First-principles data

| Crystal | Symmetry | System | Theory | Average volume per atom [Å³/atom] |
|---|---|---|---|---|
| WMoSe₄ | #187 | ε_biax = -1% in the (0001) plane | rev-vdW-DF2 | 20.2 |
| HfCo₂Si | #123 | -1% strain applied along the [110] axis | DFT (PBEsol) | 12.4 |